alpha-quartz silica, (C_O + P_Si) complex, charge +1, spin 1, about C1 symmetry, nucleus: O with 1 P at 1.53 Å and 1 Si at 1.68 Å, 2.66 Å from the atom with the most spin by PBEsol on HSE06 geometries => isotropic part of the ¹⁷O hyperfine tensor -7.82 MHz, anisotropic ¹⁷O hyperfine coupling constant b (A∥ = a + 2b) -4.57 MHz, electric quadrupole interaction constant eQV_zz/h of O-17 -6.75 MHz, spin density integrated over the atom's Voronoi cell 0.063 electrons
m-hafnium oxide, point defect Co_Hf, charge +2, spin 3/2, about C1 symmetry, nucleus: O with 1 Co at 1.84 Å and 2 Hf at 2.11 to 2.15 Å, 1.84 Å from the atom with the most spin by PBEsol on HSE06 geometries (remark: a lower, rearranged state exists; the ground state is unsure; another electronic state than HSE06's) => isotropic part of the ¹⁷O hyperfine tensor -2.37 MHz, anisotropic ¹⁷O hyperfine coupling constant b (A∥ = a + 2b) 3.86 MHz, electric quadrupole interaction constant eQV_zz/h of O-17 -6.05 MHz, spin density integrated over the atom's Voronoi cell 0.108 electrons